| Crystal | System | Theory | Remark | Result |
|---|---|---|---|---|
| amorphous In-Zn oxide (In:Zn = 1:3) | Zn atom (bonded to 4 O; 1.68 Å from the defect) at an O vacancy (charge +2; the missing O was bonded to 3 In and 1 Zn; nearest metals Zn at 1.7 Å, In at 2.6 Å, In at 2.7 Å, In at 2.8 Å and Zn at 3.2 Å) | HSE06 on r2SCAN geometries | such values missed their lab check; a learned potential made the glass; includes a lasting rearrangement of the glass | QCC C_Q for Zn-67 26.2 MHz |
| InGaZnO4 (amorphous, low density, 5.53 g/cm³) | Zn atom (bonded to 3 O; 2.33 Å from the defect) at interstitial H (charge -1; as a hydroxyl; nearest metals Zn at 2.3 Å, In at 2.5 Å, In at 2.6 Å, In at 3.0 Å and Ga at 3.5 Å) | LAK on r2SCAN geometries | such values missed their lab check; a learned potential made the glass; metals trap two of the electrons, and in HSE06 such forms are almost never as stable as charge +1; includes a lasting rearrangement of the glass | QCC C_Q for Zn-67 47.8 MHz |
| amorphous In-Ga-Zn oxide (In:Ga:Zn = 1:3:2) | Zn atom (bonded to 4 O at 1.94 to 2.04 Å), defect-free, quenched sample 5 | r²SCAN | such values missed their lab check; a learned potential made the glass | QCC C_Q for Zn-67 31.6 MHz; EFG tensor asymmetry 0.47 |
| amorphous oxide with a metal composition of In:Ga:Zn = 4:2:3 | Zn atom (bonded to 5 O; 3.65 Å from the defect) at interstitial H (charge -1; as a hydroxyl; nearest metals Zn at 2.3 Å, Ga at 2.3 Å, Zn at 2.6 Å, Zn at 2.7 Å and In at 2.7 Å) | HSE06 on r2SCAN geometries | such values missed their lab check; a learned potential made the glass; metals trap two of the electrons, and in HSE06 such forms are almost never as stable as charge +1; the sign means little, as η is near 1 | QCC C_Q for Zn-67 -10.3 MHz |
| amorphous oxide with a metal composition of In:Ga:Zn = 1:1:2 | Zn atom (bonded to 5 O at 2.01 to 2.13 Å), quenched sample no. 4, free of defects | HSE06 on r2SCAN geometries | such values missed their lab check; a learned potential made the glass | QCC C_Q for Zn-67 23.8 MHz |
| In-Zn-O in the amorphous phase (In:Zn at. ratio 1:1) | Zn atom (bonded to 4 O; 3.55 Å from the defect) at an O vacancy holding one H (charge -1; as H on metal; the missing O was bonded to 2 In and 1 Zn; nearest metals In at 1.9 Å, Zn at 2.1 Å, In at 2.2 Å, In at 3.2 Å and Zn at 3.6 Å) | HSE06 on r2SCAN geometries | such values missed their lab check; a learned potential made the glass; the structure isn't a minimum in HSE06; it may ionize in a larger cell; metals trap two of the electrons, and in HSE06 such forms are almost never as stable as charge +1 | QCC C_Q for Zn-67 -10.3 MHz |
| amorphous oxide with a metal composition of In:Ga:Zn = 3:1:1 | Zn atom (bonded to 4 O; 2.71 Å from the defect) at an O vacancy (charge +2; the missing O was bonded to 2 In and 2 Zn; nearest metals Zn at 2.2 Å, In at 2.4 Å, In at 2.5 Å, Zn at 2.7 Å and Ga at 3.4 Å) | r²SCAN | such values missed their lab check; a learned potential made the glass | QCC C_Q for Zn-67 27.3 MHz; EFG tensor asymmetry 0.20 |
| amorphous oxide with a metal composition of In:Ga:Zn = 2:1:2 | Zn atom (bonded to 3 O and 1 H; to 4 O without the defect; 1.75 Å from the defect) at an O vacancy holding one H (charge -1; as H on metal; the missing O was bonded to 2 Ga and 1 Zn; nearest metals Zn at 1.7 Å, Ga at 1.8 Å, Ga at 2.6 Å, Zn at 2.9 Å and In at 3.2 Å) | LAK on r2SCAN geometries | such values missed their lab check; a learned potential made the glass; it may ionize in a larger cell; metals trap two of the electrons, and in HSE06 such forms are almost never as stable as charge +1; includes a lasting rearrangement of the glass | QCC C_Q for Zn-67 14.0 MHz |
| amorphous oxide with a metal composition of In:Ga:Zn = 5:1:6 | Zn atom (bonded to 4 O at 1.95 to 2.04 Å) (the higher in coupling of 2 such), quenched sample no. 4, free of defects | HSE06 on r2SCAN geometries | such values missed their lab check; a learned potential made the glass | QCC C_Q for Zn-67 18.9 MHz |
| Ga-Zn-O in the amorphous phase (Ga:Zn at. ratio 1:2) | Zn atom (bonded to 4 O; 2.56 Å from the defect) at interstitial H (charge +1; as a hydroxyl; nearest metals Ga at 2.4 Å, Zn at 2.5 Å, Zn at 2.5 Å, Zn at 2.6 Å and Zn at 2.8 Å) | r²SCAN | such values missed their lab check; a learned potential made the glass; includes a lasting rearrangement of the glass | QCC C_Q for Zn-67 19.5 MHz; EFG tensor asymmetry 0.72 |
| In-Zn-O in the amorphous phase (In:Zn at. ratio 1:5) | Zn atom (bonded to 4 O at 1.92 to 2.06 Å) (the higher in coupling of 2 such), quenched sample no. 1, free of defects | LAK on r2SCAN geometries | such values missed their lab check; a learned potential made the glass | QCC C_Q for Zn-67 26.8 MHz |
| amorphous oxide with a metal composition of In:Ga:Zn = 2:2:1 | Zn atom (bonded to 5 O; 3.77 Å from the defect) at interstitial H (charge -1; as a hydroxyl; nearest metals In at 2.5 Å, In at 2.7 Å, Ga at 2.8 Å, In at 2.8 Å and In at 2.9 Å) | HSE06 on r2SCAN geometries | such values missed their lab check; a learned potential made the glass; metals trap two of the electrons, and in HSE06 such forms are almost never as stable as charge +1 | QCC C_Q for Zn-67 -30.5 MHz |
| Ga-Zn-O in the amorphous phase (Ga:Zn at. ratio 2:1) | Zn atom (bonded to 4 O at 1.91 to 2.02 Å), quenched sample no. 2, free of defects | r2SCAN with semicore states | such values missed their lab check; a learned potential made the glass | QCC C_Q for Zn-67 21.5 MHz |
| In-Zn-O in the amorphous phase (In:Zn at. ratio 1:2) | Zn atom (bonded to 4 O; 3.05 Å from the defect) at interstitial H (charge -1; as H on metal; nearest metals Zn at 1.5 Å, In at 2.2 Å, Zn at 2.5 Å, In at 2.6 Å and Zn at 2.8 Å) | r²SCAN | such values missed their lab check; a learned potential made the glass; usually not the lowest form at this charge; includes a lasting rearrangement of the glass | QCC C_Q for Zn-67 11.2 MHz; EFG tensor asymmetry 0.59 |
| amorphous oxide with a metal composition of In:Ga:Zn = 1:2:1 | Zn atom (bonded to 4 O; to 5 O without the defect; 3.29 Å from the defect) at an O vacancy holding two H (charge 0; as two H on metals; the missing O was bonded to 1 In, 2 Ga and 1 Zn; nearest metals Zn at 1.9 Å, Ga at 2.0 Å, In at 2.2 Å, Ga at 3.0 Å and Ga at 3.2 Å) | r²SCAN | such values missed their lab check; a learned potential made the glass; includes a lasting rearrangement of the glass; the sign means little, as η is near 1 | QCC C_Q for Zn-67 20.3 MHz; EFG tensor asymmetry 0.93 |
| amorphous In-Ga-Zn oxide (In:Ga:Zn = 2:1:1) | Zn atom (bonded to 4 O at 1.89 to 2.05 Å), defect-free, quenched sample 3 | LAK on r2SCAN geometries | such values missed their lab check; a learned potential made the glass | QCC C_Q for Zn-67 -11.5 MHz |